RhPtAgAl (#216) was studied in LAK, where its volume equals 15.9 Å³/atom.

AuCoIn₂ (#156) was studied in DFT (PBEsol), where its density equals 10.84 g/cm³, its mean distance to the nearest neighbour equals 2.680 Å, its lattice constant a equals 3.147 Å, its lattice constant c equals 8.677 Å and its mean distance from the Co site to its 6 nearest neighbours equals 2.612 Å.

Within DFT (r2SCAN), CsK2Ag3C6 (C2/m) (remark: doubtful) is found to have a mean electron effective mass of 0.52 m_e.

MnPd₄Au (#2) was studied in DFT (PBEsol), where its net magnetic moment equals 0.00 μB/atom.